First-principles data

Compound & Case & Theory & Remark & Result \\
\hline
Mo/o-Hf0.5Zr0.5O2/Mo stack in short circuit ((001)-oriented Pca2_1 film, (110)-oriented metal) & 8 cation planes thick, ordered alloy, bcc Mo strained to fit the film, abrupt single-domain model, polarization counted from cubic fluorite, with 1/6 O added for each outermost cation at its top interface, at the bottom electrode & RPBE on r2SCAN+rVV10 geometries & the same calculation in r2SCAN+rVV10 missed its lab check; includes any change in the interface's bonding & change in the electron barrier on polarization switching (pointing away from the electrode minus toward it) 0.11 eV \\
Ru/o-Hf0.5Zr0.5O2/Ru stack in short circuit ((111)-oriented Pca2_1 film, (0001)-oriented metal) & 6 cation planes thick, ordered alloy, hcp Ru strained to fit the film, abrupt single-domain model, polarization counted from cubic fluorite, with Al in place of all the outermost cations and 1/2 O removed for each outermost cation at its top interface, at the top electrode & LDA on r2SCAN+rVV10 geometries & the same calculation in r2SCAN+rVV10 missed its lab check; includes any change in the interface's bonding & change in the electron barrier on polarization switching (pointing away from the electrode minus toward it) 0.12 eV \\
a shorted capacitor of wurtzite Al0.67Sc0.33N (0001) between Pt(111) electrodes & 8 cation planes thick, ordered alloy with zigzag chains of the rarer cation, at -1% biaxial strain, fcc Pt strained to fit the film, abrupt single-domain model & r2SCAN+rVV10 & this method missed its lab check; includes any change in the interface's bonding & change in the electron barrier on polarization switching (pointing away from the electrode minus toward it) -0.36 eV; change in the electron barrier on polarization switching (pointing away from the electrode minus toward it, scaled to a thick film) -0.35 eV; effective screening length -0.014 Å \\
W/o-Hf0.5Zr0.5O2/W stack in short circuit ((001)-oriented Pca2_1 film, (110)-oriented metal) & 8 cation planes thick, ordered alloy, bcc W strained to fit the film, abrupt single-domain model, polarization counted from cubic fluorite, with La in place of all the outermost cations and 1/2 O removed for each outermost cation at its top interface, at the top electrode & PBEsol with a finer k-mesh on r2SCAN+rVV10 geometries & the same calculation in r2SCAN+rVV10 missed its lab check; includes any change in the interface's bonding & change in the electron barrier on polarization switching (pointing away from the electrode minus toward it) 0.63 eV \\
MFM capacitor at 0 V (ferroelectric: tetragonal P4mm PbTiO3 (001), both electrodes: Pt (001)) & 17 cation planes thick, ending in TiO2, at -1% biaxial strain, fcc Pt strained to fit the film, abrupt single-domain model & r2SCAN+rVV10 & this method missed its lab check; includes any change in the interface's bonding & change in the electron barrier on polarization switching (pointing away from the electrode minus toward it) 0.05 eV; change in the electron barrier on polarization switching (pointing away from the electrode minus toward it, scaled to a thick film) 0.05 eV; effective screening length 0.002 Å \\